DFT results

[GGA-PBEsol] Pt2Sn3 in R-3c, Bi substituting for Sn, 1 in 18: substitution energy = 0.47 eV
[r2SCAN+SOC] TiCu2Al in Fm-3m, Nb substituting for Ti, 1 in 8: substitution energy = 0.91 eV
[SG4] Cu4 In1 Sb1 in #216, Ge substitutional on Sb, sublattice concentration 1/4 (remark: doubtful): substitution energy = -0.02 eV
[SevenNet-l3i5 (machine-learned potential)] Ge1 N1 Zr3 in #63, O substitutional on N, sublattice concentration 1/6: substitution energy = -1.03 eV
[PET-MAD-S 1.6 (machine-learned potential)] Pd5HgP in P4/mmm, Au substituting for Hg, 1 in 4: substitution energy = 0.59 eV
[r2SCAN meta-GGA] Hf4Pd in I4/mmm, Mo substituting for Hf (13-fold site), 1 in 20: substitution energy = 1.11 eV
[r2SCAN meta-GGA] Al3 Co6 Nb1 Ti2 in #25, Ta substitutional on Ti (next to 4 Al and 8 Co), sublattice concentration 1/8: substitution energy = 0.95 eV
[WC] Ge1 Mg1 P2 in #122, Au substitutional on Mg, sublattice concentration 1/10 (remark: doubtful: it includes the strain energy of another functional's geometry): substitution energy = 1.62 eV
[PET-OMAD-S (machine-learned potential)] InGa5Sb6 in P-4m2, Cd substituting for Ga (site 3 of 3), 1 in 10: substitution energy = 0.62 eV
[rev-vdW-DF2] Al2 Co1 in #123, Cd substitutional on Al, sublattice concentration 1/16 (remark: doubtful: it includes the strain energy of another functional's geometry): substitution energy = 1.09 eV
[GGA-PBEsol] epsilon-InSe, Mo substitutional on In (site 2 of 2), sublattice concentration 1/16 (remark: doubtful: it includes the strain energy of another functional's geometry): substitution energy = 3.15 eV
[BEEF-vdW] Ag2 Cd1 S4 Si1 in #31, Pt substitutional on Cd, sublattice concentration 1/4 (remark: doubtful: it includes the strain energy of another functional's geometry): substitution energy = 2.34 eV
[HSE06 hybrid DFT] C1 N2 Zn1 in #122, Ga substitutional on Zn, sublattice concentration 1/12: substitution energy = 1.96 eV
[WC] Co1 Sc1 Sn4 in #69, Fe substitutional on Co, sublattice concentration 1/4 (remark: doubtful: it includes the strain energy of another functional's geometry): substitution energy = 0.33 eV
[SevenNet-l3i5 (machine-learned potential)] Au1 Sb1 in #62, Bi substitutional on Sb, sublattice concentration 1/16: substitution energy = -0.02 eV
[r2SCAN meta-GGA] ullmannite-type IrSbSe, Fe substitutional on Ir, sublattice concentration 1/8: substitution energy = 1.52 eV